Simulation summary

* K2Te3 (space group Cmc21): r²SCAN+rVV10 volumetric mass density 4.14 g/cm³, ΔE vs. competing phases 9 meV/atom, cohesive energy (E_coh) 2.71 eV/atom
* Nb4Bi5AgO18 (space group Cm): r2SCAN meta-GGA volumetric mass density 7.87 g/cm³, ΔE vs. competing phases 9 meV/atom, cohesive energy (E_coh) 5.32 eV/atom
* AgHgS (space group C2/m): r2SCAN meta-GGA volumetric mass density 7.79 g/cm³, ΔE vs. competing phases 3 meV/atom, cohesive energy (E_coh) 2.24 eV/atom
* V3S4 (space group C2/m): r²SCAN+rVV10 volumetric mass density 4.08 g/cm³, cohesive energy (E_coh) 5.20 eV/atom, density of states at the Fermi level 0.069 per eV per atom